DFT results

According to r2SCAN+rVV10, ZrO2:Sc (Pca2₁, 6.25% cation-site substitution, 1.56% of O sites vacant for charge balance) ((001) layer biaxially strained by +3%, one Zr30Sc2O63 quasirandom cell, no configurational averaging) has an effective CN of Sc of 5.7, an average length of bonds to Sc of 2.142 Å, an effective CN of Zr of 6.4, an average length of bonds to Zr of 2.154 Å, an effective CN of O of 3.2 and an average length of bonds to O of 2.154 Å.

At the r2SCAN+rVV10 level, orthorhombic Pca2_1 Hf0.5Zr0.5O2 with Y and Sc on 6.25% and 6.25% of the cation sites and compensating V_O on 3.12% of the O sites (no applied stress, one SQS realization with cell contents Hf14Zr14Y2Sc2O62) (remark: the polar phase is strongly distorted) shows an effective CN of Sc of 6.0, an average length of bonds to Sc of 2.127 Å, an effective CN of O of 3.4 and an average length of bonds to O of 2.143 Å.